First-principles data

Compound; System; Functional; Remark; Result
the reaction cyclo[C(CHCH)CHCHCHCHCH]* → cyclo[C(CHC)CHCHCHCHCH]* + H* on Ru(0001); -; r2SCAN+rVV10//rev-vdW-DF2; not checked against measurements; reaction energy for separately adsorbed reactants and products -0.31 eV
Mo(110) with 0.9×10¹⁴ Cl/cm² on its terrace; etch step *MoCl3 + *Cl → MoCl4(g) (the Mo is an adatom, and takes Cl from the terrace), cell area 1.12 nm²; RPBE//r2SCAN+rVV10; "not checked against measurements; the initial surface has a lower form; the open-shell product is less sure"; overall reaction energy to the desorbed products 3.62 eV
Si(001)-(2×1):H surface with SB steps of the nonrebonded type, bare only at the reaction site; "reaction Si2H5* + H* → SiH2* + SiH4(g) (elimination from an adsorbed fragment; the group's SiH3 leaves with the other site's H) at two neighbouring atoms of a step's edge (Si-Si2H5 and Si-H), surface supercell of 4.73 nm²"; r2SCAN+rVV10; not checked against measurements; "reaction energy ΔE_r to the isolated products 1.18 eV; ΔE_r to the adsorbed product state, prior to desorption 2.44 eV"
low-cristobalite SiO₂(101) with 4.9 single silanol groups per square nanometre; "reaction O-AlMe2* → O-Al(CH2)* + CH4 (hydrogen transfer between ligands; following O-H* + AlMe3 → O-AlMe2* + CH4; the grafted Al is bonded to one O and one OH of the surface), surface supercell of 1.63 nm²"; HSE06-D3(BJ)//r2SCAN+rVV10; "not checked against measurements; other bonds change too"; "reaction energy ΔE_r to the isolated products -0.77 eV; ΔE_r to the adsorbed product state, prior to desorption -0.93 eV; desorption energy of the gaseous product 0.15 eV"